First-principles data

1. palladium ditelluride (#62), neutral Pd-site vacancy, 24-atom cell: SG4 DOS near EF (about ±0.4 eV) 0.493 states/eV per atom
2. Y₆Rh₅Cu (#65), (010) face, 7.2 Å film: N12 vacuum work function 3.24 eV
3. Hf₂ZrAgN (#123): vdW-DF DOS near EF (about ±0.4 eV) 0.568 states/eV per atom
4. Ta₄W, (100) thin film, about 7 Å thick ({210} on the underlying cubic axes): HISS theoretical Eg 0.00 eV
5. YCuIn (#157), substitutional Au impurity at the Cu site (next to 3 In and 6 Y), 1 in 9: r2SCAN substitution energy E_sub -1.22 eV
6. CsSnSb (P63mc), (11-20) surface, 9.0 Å film: HSE06 ionisation energy 3.55 eV
7. Cs₂TaBr₂I₄ (#12), (110) face, 6.4 Å film: PBEsol vacuum work function 3.75 eV
8. SrBi₂O₄ (#12), substitutional Ba impurity at the Sr site, 1 in 4: rVV10 substitution energy E_sub 0.22 eV